compound	case	theory	remark	distance from the attacked Ga to the leaving O [Å]	distance from the attacked Ga to the molecule's attacking H [Å]	distance from the molecule's attacking H to the transferred H [Å]	distance from the leaving O to the transferred H [Å]
Ga2O3 in non-crystalline form	reaction Ga-O + H2 → Ga-H + H-O of one molecule with one Ga-O bond, post-reaction configuration for one typical 1.84 Å bond, original first shell of the attacked Ga: 5 O, of the leaving O: 3 Ga at 99° and 129° to the bond	r2SCAN+rVV10	a learned potential made the glass; reducing the cations instead may be far more favourable; the attacked bond doesn't fully break	2.07	1.70	3.12	0.98